Crystal; Space group; Case; Theory; Result
AgCu3Al6; P3m1; Si substituting for Al (site 2 of 6), 1 in 18; TM; electronic density of states near the Fermi level (within about 0.4 eV) 0.293 states/eV per atom
GaVO3; P63/mmc, No. 194; indium substitutional on gallium, 1 in 8; GGA-PBEsol; "electronic density of states near the Fermi level (within about 0.4 eV) 0.592 states/eV per atom; near-E_F spin polarization 99.41 %; total spin moment m_s of the cell 16 μB; largest on-site spin moment 1.699 μB"
Y6Ge3Se2Te; C2/m; neutral Y vacancy (next to 3 Ge, 2 Se and 1 Te), 36-atom cell; r2SCAN+D3(BJ)-ATM; electronic density of states near the Fermi level (within about 0.4 eV) 0.314 states/eV per atom
RhPO5; C2/c, No. 15; neutral phosphorus self-interstitial, 28-atom cell; r2SCAN-L; "electronic density of states near the Fermi level (within about 0.4 eV) 0.263 states/eV per atom; near-E_F spin polarization -5.76 %; total spin moment m_s of the cell 0.995 μB; largest on-site spin moment 0.483 μB"
Zr2Y3N4; P-3m1, No. 164; niobium substitutional on zirconium, 1 in 8; GGA-PBEsol; electronic density of states near the Fermi level (within about 0.4 eV) 0.381 states/eV per atom
ordered Sn0.125Ge0.875; Imm2, No. 44; neutral germanium-on-tin antisite defect, 32-atom cell; GFN1-xTB (tight binding); electronic density of states near the Fermi level (within about 0.4 eV) 0.098 states/eV per atom
Rh5PtNi2; I4/mmm; neutral O interstitial, 32-atom cell; GGA-PBEsol; "electronic density of states near the Fermi level (within about 0.4 eV) 1.446 states/eV per atom; near-E_F spin polarization -14.55 %; total spin moment m_s of the cell 15.16 μB; largest on-site spin moment 0.837 μB"
InZnCu14; P4/mmm, No. 123; neutral interstitial hydrogen, 32-atom cell; DFT-LDA; electronic density of states near the Fermi level (within about 0.4 eV) 0.276 states/eV per atom
Co4NiSi10; I4/mmm; Mn substituting for Co (site 1 of 2), 25% Mn; HSE; "electronic density of states near the Fermi level (within about 0.4 eV) 0.183 states/eV per atom; near-E_F spin polarization -9.27 %; total spin moment m_s of the cell 2.752 μB; largest on-site spin moment 3.280 μB"
NbNaCs2OF5; I4mm, No. 107; vanadium substitutional on niobium, 1 in 4; r²SCAN; "electronic density of states near the Fermi level (within about 0.4 eV) 0.146 states/eV per atom; largest on-site spin moment 0.837 μB"
C15 Co2Nb; -; -; optB86b-vdW; electronic density of states near the Fermi level (within about 0.4 eV) 1.544 states/eV per atom
GeSiC; I41md, No. 109; (110) surface plane, 5.9 Å film; GGA-PBEsol; electronic density of states near the Fermi level (within about 0.4 eV) 0.344 states/eV per atom
V9Mo2; C2/m; -; v2-sregTM; electronic density of states near the Fermi level (within about 0.4 eV) 1.343 states/eV per atom
MgTiCu4; F-43m; neutral Mg vacancy, 24-atom cell; HISS; electronic density of states near the Fermi level (within about 0.4 eV) 0.441 states/eV per atom
AlIn3N3P; P3m1, No. 156; neutral nitrogen self-interstitial, 32-atom cell; r²SCAN; electronic density of states near the Fermi level (within about 0.4 eV) 0.124 states/eV per atom
Nb11ScHf4C16; Immm, No. 71; -; r²SCAN; electronic density of states near the Fermi level (within about 0.4 eV) 0.301 states/eV per atom